First-principles data

We ran r2SCAN on r2SCAN+rVV10 geometries on a free-standing (100) film of 6 cation layers cut from antipolar orthorhombic (Pbca) HfO2 (indexed on a 10.0 × 5.2 × 5.0 Å cell, with 1 × (O replaced by NH) on each face per 26 Å² cell) (remark: not checked against measurements; sensitive to the arrangement of H) and found that its magnitude of the vacuum-level offset between the two faces is 0.01 eV.

We ran r2SCAN with HSE06 band edges on Fe on the Ga site (Fe$_{Ga}$) in gallium nitride (remark: such peaks were too low in GaN; this method missed its lab check on levels) and found that its emission peak energy for radiative electron capture in charge state +1 is 2.26 eV.